| Crystal | Space group | Case | Theory | Remark | Result |
|---|---|---|---|---|---|
| Ga2CuGeO5 | P3m1, no. 156 | - | PBEsol+DMFT | - | maximum long-time d-shell magnetic moment in the paramagnetic phase 0.004 Bohr magnetons; highest instantaneous on-site magnetic moment of the d electrons 0.183 Bohr magnetons; ratio of the quasiparticle effective mass to the band mass 1.000 |
| Ti2Mn2Pd2AlGe | P-4m2 | - | PBEsol+DMFT | - | maximum long-time d-shell magnetic moment in the paramagnetic phase 0.608 Bohr magnetons; highest instantaneous on-site magnetic moment of the d electrons 1.965 Bohr magnetons; ratio of the quasiparticle effective mass to the band mass 1.525 |
| InCoSb | F-43m, no. 216 | - | PBEsol+DMFT | - | maximum long-time d-shell magnetic moment in the paramagnetic phase 0.176 Bohr magnetons; highest instantaneous on-site magnetic moment of the d electrons 1.348 Bohr magnetons; ratio of the quasiparticle effective mass to the band mass 1.331 |
| NiGe | P63/mmc, no. 194 | - | PBEsol+DMFT | - | maximum long-time d-shell magnetic moment in the paramagnetic phase 0.046 Bohr magnetons; highest instantaneous on-site magnetic moment of the d electrons 0.994 Bohr magnetons; ratio of the quasiparticle effective mass to the band mass 1.183 |
| FeGa2 | Fddd, no. 70 | - | PBEsol+DMFT | - | maximum long-time d-shell magnetic moment in the paramagnetic phase 0.153 Bohr magnetons; highest instantaneous on-site magnetic moment of the d electrons 1.759 Bohr magnetons |
| Nb2AlC MAX phase | - | [11-20] axis strained uniaxially by +3.6% | PBEsol+DMFT | - | maximum long-time d-shell magnetic moment in the paramagnetic phase 0.089 Bohr magnetons; highest instantaneous on-site magnetic moment of the d electrons 1.698 Bohr magnetons; ratio of the quasiparticle effective mass to the band mass 1.081 |
| Cu2WO5 | C2/m, no. 12 | - | PBEsol+DMFT | - | maximum long-time d-shell magnetic moment in the paramagnetic phase 0.882 Bohr magnetons; highest instantaneous on-site magnetic moment of the d electrons 0.954 Bohr magnetons |
| MoMnAs | P4/nmm, no. 129 | +3% [100] uniaxial strain, lateral dimensions fixed | PBEsol+DMFT | - | maximum long-time d-shell magnetic moment in the paramagnetic phase 3.202 Bohr magnetons; highest instantaneous on-site magnetic moment of the d electrons 3.431 Bohr magnetons |
| PtCo3Al4 | Im-3m, no. 229 | - | PBEsol+DMFT | - | maximum long-time d-shell magnetic moment in the paramagnetic phase 0.364 Bohr magnetons; highest instantaneous on-site magnetic moment of the d electrons 1.361 Bohr magnetons; ratio of the quasiparticle effective mass to the band mass 1.687 |
| CrIr5As | P4/mmm, no. 123 | fixed CrPt5As cell | PBEsol+DMFT | - | maximum long-time d-shell magnetic moment in the paramagnetic phase 0.649 Bohr magnetons; highest instantaneous on-site magnetic moment of the d electrons 2.135 Bohr magnetons; ratio of the quasiparticle effective mass to the band mass 1.292 |
| HoFe3Zn2 | P6/mmm | - | PBEsol+DMFT | - | maximum long-time d-shell magnetic moment in the paramagnetic phase 1.453 Bohr magnetons; highest instantaneous on-site magnetic moment of the d electrons 2.169 Bohr magnetons; ratio of the quasiparticle effective mass to the band mass 3.539 |
| Nb15In | Pm-3m, no. 221 | - | PBEsol+DMFT | - | maximum long-time d-shell magnetic moment in the paramagnetic phase 0.133 Bohr magnetons; highest instantaneous on-site magnetic moment of the d electrons 1.750 Bohr magnetons; ratio of the quasiparticle effective mass to the band mass 1.118 |
| FeNi9Cu2 | P4/mmm | - | PBEsol+DMFT | - | maximum long-time d-shell magnetic moment in the paramagnetic phase 2.476 Bohr magnetons; highest instantaneous on-site magnetic moment of the d electrons 2.715 Bohr magnetons |
| Ti5Ir6Cu | Immm, no. 71 | - | PBEsol+DMFT | - | maximum long-time d-shell magnetic moment in the paramagnetic phase 0.110 Bohr magnetons; highest instantaneous on-site magnetic moment of the d electrons 1.561 Bohr magnetons; ratio of the quasiparticle effective mass to the band mass 1.093 |
| TiVMo2N4 | P3m1 | - | PBEsol+DMFT | - | maximum long-time d-shell magnetic moment in the paramagnetic phase 0.531 Bohr magnetons; highest instantaneous on-site magnetic moment of the d electrons 1.796 Bohr magnetons; ratio of the quasiparticle effective mass to the band mass 1.435 |
| CaMgNi4 | F-43m, no. 216 | - | PBEsol+DMFT | - | maximum long-time d-shell magnetic moment in the paramagnetic phase 0.139 Bohr magnetons; highest instantaneous on-site magnetic moment of the d electrons 0.962 Bohr magnetons; ratio of the quasiparticle effective mass to the band mass 1.633 |
| W3MoCu2Al10 | P4/mmm, no. 123 | +1% (001) biaxial strain | PBEsol+DMFT | - | maximum long-time d-shell magnetic moment in the paramagnetic phase 0.113 Bohr magnetons; highest instantaneous on-site magnetic moment of the d electrons 1.688 Bohr magnetons; ratio of the quasiparticle effective mass to the band mass 1.027 |
| YFeCd5 | P4/mmm, no. 123 | +1.6% (110) biaxial strain | PBEsol+DMFT | not the ground state | maximum long-time d-shell magnetic moment in the paramagnetic phase 2.191 Bohr magnetons; highest instantaneous on-site magnetic moment of the d electrons 2.408 Bohr magnetons |
| Pb2MnNSb | P4/mmm, no. 123 | - | PBEsol+DMFT | not the ground state | maximum long-time d-shell magnetic moment in the paramagnetic phase 4.123 Bohr magnetons; highest instantaneous on-site magnetic moment of the d electrons 4.215 Bohr magnetons |
| SrCaFePbO6 | F-43m, no. 216 | - | PBEsol+DMFT | - | maximum long-time d-shell magnetic moment in the paramagnetic phase 3.705 Bohr magnetons; highest instantaneous on-site magnetic moment of the d electrons 3.870 Bohr magnetons |
| CuAsSe4 | C2/m, no. 12 | [100]–[010] shear strain: +3.6% | PBEsol+DMFT | - | maximum long-time d-shell magnetic moment in the paramagnetic phase 0.013 Bohr magnetons; highest instantaneous on-site magnetic moment of the d electrons 0.472 Bohr magnetons; ratio of the quasiparticle effective mass to the band mass 1.004 |
| Mn2CoSi3 | Cmmm | +1.5% uniaxial strain along [100] | PBEsol+DMFT | - | maximum long-time d-shell magnetic moment in the paramagnetic phase 1.459 Bohr magnetons; highest instantaneous on-site magnetic moment of the d electrons 2.293 Bohr magnetons |
| FeCo2Pt4Ni | P2/m | - | PBEsol+DMFT | - | maximum long-time d-shell magnetic moment in the paramagnetic phase 2.628 Bohr magnetons; highest instantaneous on-site magnetic moment of the d electrons 2.857 Bohr magnetons |
| Ni3In | P63/mmc | at 8 GPa | PBEsol+DMFT | - | maximum long-time d-shell magnetic moment in the paramagnetic phase 0.163 Bohr magnetons; highest instantaneous on-site magnetic moment of the d electrons 0.996 Bohr magnetons; ratio of the quasiparticle effective mass to the band mass 1.782 |